With PBE+U, we obtain for CsCoCrF7 (cesium cobalt chromium fluoride) in Cmcm a heat of formation of -2.6 eV/atom.

Calculations on HgB2TiO6 in R-3 with RPBE (remark: doubtful: it includes the strain energy of another functional's geometry) yield a heat of formation of -2.0 eV/atom.

With MACE-MPA-0 (machine-learned potential), we obtain for V3Mn3Si2 (vanadium manganese silicide) in Pm a heat of formation of -0.4 eV/atom.

With GGA-PBEsol, we obtain for K2AgBr3 (potassium silver bromide) in P-3m1 a heat of formation of -1.3 eV/atom.